{"formula": "B2CGePb", "sg": "No. 46", "xc": "r2SCAN meta-GGA", "computed VBM–CBM gap [eV]": 0.00}
{"formula": "AlGaIn2N4", "sg": "No. 156", "xc": "HSE06@PBE", "computed VBM–CBM gap [eV]": 1.51}